| Compound | Symmetry | System | Method | Remark | Result |
|---|---|---|---|---|---|
| NbVFe₂ | No. 123 | neutral vacancy on the Nb sublattice (v_Nb), 32-atom supercell, elemental reference states | r2SCAN+rVV10 | doubtful: it includes the strain energy of another functional's geometry | formation energy 3.18 eV |
| YCoF₅ | No. 15 | - | LDA | - | largest spin moment on one atom 2.613 μB |
| Mg₃La₄Y | No. 123 | - | r2SCAN | - | density of states within about 0.2 eV of the Fermi level 1.184 states/eV per atom |
| Si₂GeSn | No. 24 | neutral antisite Ge on the Si sublattice (GeSi) (next to 2 Ge and 2 Si), 32-atom supercell, elemental reference states | optB88-vdW | doubtful: it includes the strain energy of another functional's geometry | formation energy -0.01 eV |